Computed values

Compound, Symmetry, Case, Functional, Remark, Result
rutile GeO2, P42/mnm, "Al on Ge's site next to interstitial H, charge 0", r2SCAN, -, Bader charge of Ge (one atom 3.6 Å from the defect's centre) 2.59 e; Bader charge of O (one atom 4.6 Å from the defect's centre) -1.30 e
clean Ge(100)-p(2×2) surface with asymmetric dimers, -, "surface Ge atom (bonded to 3 Ge, and to N of the adsorbate; 0.4 Å below the adsorbate-free surface's top heavy atom) beside the adsorbed product of the step SiMe3(NMe2) → SiMe3* + NMe2*, coverage = 0.78/nm2", r2SCAN on r2SCAN+rVV10 geometries, the product may have lower forms, "Bader charge of Ge (ground state) 0.55 e; Bader charge of Ge (with the core hole, counting its charge) 0.29 e"
Rh, Fm-3m, Ge on Rh's site at the top of the slip by 1/6[11-2] on (111), r2SCAN, -, Bader charge of Ge (on the site nearest the fault plane) 0.45 e; distance from Ge to its nearest atom (on the site nearest the fault plane) 2.609 Å; Bader charge of Ge (far from the fault) 0.46 e; distance from Ge to its nearest atom (far from the fault) 2.679 Å; relaxation volume (far from the fault) 0.3 Å³
wurtzite AlN, P63mc, "Ge on Al's site next to interstitial N, charge 0, atom: Ge with 4 N at 1.75 to 1.89 Å, part of the defect", r2SCAN, -, Bader charge of Ge (ground state) 2.00 e
hexagonal Si (silicon), "P6₃/mmc, hexagonal", "Ge substituting for Si at the I3-type (T2) stacking fault on the (0001) plane, q = 0", r2SCAN (VASP), -, Bader charge of Ge (on the site nearest the fault plane) -0.4 e; shortest Ge-Si distance (on the site nearest the fault plane) 2.385 Å; displacement of Ge off its site (on the site nearest the fault plane) 0.00 Å; Bader charge of Ge (far from the fault) -0.4 e; shortest Ge-Si distance (far from the fault) 2.387 Å; displacement of Ge off its site (far from the fault) 0.00 Å
gaseous tetrakis(dimethylamino)germane (Ge(NMe2)4), -, "Ge atom (bonded to 4 N), single molecule in vacuum", r2SCAN on r2SCAN+rVV10 geometries, -, "Bader charge of Ge (ground state) 2.12 e; Bader charge of Ge (with the core hole, counting its charge) 2.28 e"
hexagonal GaN (gallium nitride), "P6₃mc, hexagonal", "Ge solute atom at an Ga lattice site near the I1 SF on (0001), q = +1", r2SCAN, -, Bader charge of Ge (on the site nearest the fault plane) 2.07 e; distance from Ge to its nearest atom (on the site nearest the fault plane) 1.88 Å; Bader charge of Ge (far from the fault) 2.07 e; distance from Ge to its nearest atom (far from the fault) 1.881 Å
cubic TaC (tantalum carbide), "Fm3̄m, cubic", "vacancy-assisted Ge migration, C-site substitutional–vacancy pair, vacancy also on the C site", r2SCAN, -, Bader charge of Ge (in the lowest state) -1.19 e; magnetic moment of Ge (in the lowest state) 0.0 μB; relaxation volume (in the lowest state) 11.5 Å³; shortest Ge-Ta distance (in the lowest state) 2.43 Å; shortest Ge-C distance (in the lowest state) 3.16 Å
cubic C (carbon), "Fd3̄m, cubic", "substitutional Ge solute on the C site at a coherent (111) twin boundary, q = 0", r2SCAN, -, Bader charge of Ge (on the site nearest the fault plane) 1.68 e; distance from Ge to its nearest atom (on the site nearest the fault plane) 1.771 Å; Bader charge of Ge (far from the fault) 1.70 e; distance from Ge to its nearest atom (far from the fault) 1.767 Å; relaxation volume (far from the fault) 11.1 Å³
cubic GaAs (gallium arsenide), "F4̄3m, cubic", "substitutional Ge solute on the As site at a coherent (111) twin boundary, twinned by rotation, not reflection, net charge -1", r2SCAN (VASP), -, Bader charge of Ge (on the site nearest the fault plane) -0.4 e; shortest Ge-Ga distance (on the site nearest the fault plane) 2.397 Å; displacement of Ge off its site (on the site nearest the fault plane) 0.00 Å; Bader charge of Ge (far from the fault) -0.4 e; shortest Ge-Ga distance (far from the fault) 2.396 Å; displacement of Ge off its site (far from the fault) 0.00 Å
"Si0.5Ge0.5(100)-(2×1), with one H on each dimer atom", -, "surface Ge atom (bonded to H and 2 Ge, and to Cl of the adsorbate; level with the adsorbate-free surface's top heavy atom) beside reacted SOCl2 (split into ClOS (on Si) and Cl (on Ge)), coverage 0.82 per nm²", r2SCAN on r2SCAN+rVV10 geometries, one random arrangement of the alloy; other products may be lower, "Bader charge of Ge (ground state) 0.74 e; Bader charge of Ge (with the core hole, counting its charge) 0.57 e"
cubic Ir (iridium), "Fm3̄m, cubic", Ge substituting for Ir at an intrinsic stacking fault (ISF) on (111), r2SCAN, -, Bader charge of Ge (on the site nearest the fault plane) 0.72 e; distance from Ge to its nearest atom (on the site nearest the fault plane) 2.706 Å; Bader charge of Ge (far from the fault) 0.72 e; distance from Ge to its nearest atom (far from the fault) 2.715 Å; relaxation volume (far from the fault) 0.2 Å³